Computed values

PBEsol ΔSCF on r2SCAN+rVV10 geometries gives an N atom (in C8H24N4Ta; bonded to 2 C and Ta) of the adsorbed product of the step Ta(NMe2)5 → Ta(NMe2)4* + NMe2* on clean (110) surface of molybdenum (θ = 0.89 nm⁻²) (remark: its lab check passed, but had no case like this; the product may have lower forms; the hole is probably overscreened in this small cell; a charge-transfer final state, so the main line may lie higher) a core-level N 1s binding energy (from the Fermi level, calibrated to one measured line) of 398.74 eV.
r2SCAN + defect scattering theory predicts that Ti on Al's site in Al2Ti (Cmmm) (the 4j Al site, with the a axis shorter than b) (remark: not checked against measurements) has a residual resistivity in the dilute limit (averaged over directions) of 49.3 μΩ cm per at.%, a residual resistivity in the dilute limit (along a) of 32.3 μΩ cm per at.%, a residual resistivity in the dilute limit (along b) of 47.0 μΩ cm per at.% and a residual resistivity in the dilute limit (along c) of 68.5 μΩ cm per at.%.
HSE06 on r2SCAN geometries gives the recoil ejection of Br from the surface of initially bare monoclinic HfO2(-111), then modified (O replaced by 2 Br: 0.8 per nm²) (outward normal impulse on the bromine atom, bound to the surface via 2 hafnium neighbors and recessed 0.20 Å from the highest atom, 1.31 nm² simulation cell at 0 K) (remark: not checked against measurements) a frozen-atom removal energy (to take neutral Br far away with every atom frozen) of 5.00 eV.
LAK + Boltzmann transport with a constant mean free path predicts that Ca5Cu2Cd (I4/mcm) (r2SCAN structure) (remark: the same calculation in r2SCAN missed its lab check) has an apparent carrier density from the size of the mean Hall coefficient at 295 K of 11.0 ×10²² cm⁻³ and a Hall mobility at 295 K per nm of mean free path of 0.282 cm²/(V s).